r2SCAN-D4//ωB97X-D3(BJ) run on gas-phase dissociative ionization e⁻ + TiCl3(SMe) → TiCl3 + SMe⁺ + 2 e⁻ (remark: not checked against measurements) finished: thermochemical threshold energy at 0 K = 11.98 eV
LAK on r2SCAN geometries run on amorphous In-Zn oxide (In:Zn = 1:3), In atom (with a share of the trapped electrons; neighbours O at 2.16, 2.19, 2.22 and 2.28 Å; nearest metal Zn at 2.77 Å; 1.89 Å from the defect) at an O vacancy (charge 0; the missing O was bonded to 2 In and 2 Zn; nearest metals Zn at 1.5 Å, In at 1.9 Å, In at 2.4 Å, Zn at 2.6 Å and Zn at 3.0 Å) (remark: such values missed their lab check, which had only other elements; a learned potential made the glass; it may ionize in a larger cell; includes a lasting rearrangement of the glass) finished: quadrupole coupling C_Q of ¹¹⁵In = 297 MHz, field-gradient asymmetry η = 0.65